Formula & Space group & Method & Remark & Formation energy [eV/atom] \\
\hline
InGaSe$_{2}$Te & R3m & PBEsol & doubtful: it includes the strain energy of another functional's geometry & -0.39 \\
CuGaSn & I4mm & r²SCAN+D3(BJ) & doubtful: it includes the strain energy of another functional's geometry & 0.18 \\
KAs4O6I & P6/mmm & PBEsol & - & -1.34 \\
Ta$_{2}$NbCo$_{9}$ & R3m & PW91 & doubtful: it includes the strain energy of another functional's geometry & -0.22 \\